DFT results

- MoNbCN (R3m, no. 160): PBE cell volume per atom 10.9 A^3/atom
- Sr$_3$Ni$_2$O$_5$ (Immm, no. 71), -1.2% biaxial strain in the (100) plane: vdW-DF2 maximum spin magnetic moment on a single atom 0.370 μ_B, strain energy per atom 3.093 meV per atom, average in-plane stress (tensile positive) -3.193 GPa